formula & case & method & remark & E(slab with both reactants co-adsorbed) − E(slab) − ΣE(isolated molecules) [eV] & ΔE (separated reactants → separated products) [eV] & E(separated products) − E(separated reactants) at the best site found [eV] & reaction energy before product desorption (relative to isolated reactants) [eV] & desorption energy of the gas-phase product [eV] \\
\hline
amorphous SiO$_2$ with a surface OH density of 4.1 nm⁻² & etch step (*O)3SiCl + HCl(g) + H2O(g) → (*O)2SiCl2 + *OH + H2O(g) (HCl breaking the Si-O back bond, with H2O as the proton's relay), at the Si that starts bonded to O at 1.60, O at 1.62, O at 1.64 and Cl at 2.04 Å, whose 1.64 Å bond breaks, 1.45 nm² cell & HSE06-D3(BJ)//r2SCAN+rVV10 & not checked against measurements; one patch of a glass that a learned potential made; one site of one small amorphous model; the reference surface relaxed to a lower form; the surface is metastable, as it has a lower form & -1.04 & -0.92 & -0.98 & -1.69 & 0.77 \\